Calculated properties

| compound | symmetry | case | functional | smallest eigenvalue of the on-site force-constant matrix of Mg [eV/Å²] | middle eigenvalue of the on-site force-constant matrix of Mg [eV/Å²] | maximum principal value of the onsite force-constant tensor Φii of the magnesium atom [eV/Å²] |
|---|---|---|---|---|---|---|
| monoclinic hafnia | P21/c | Mg interstitial (Mg_i), charge +2 | HSE06 hybrid DFT | 6.0 | 19.7 | 28.9 |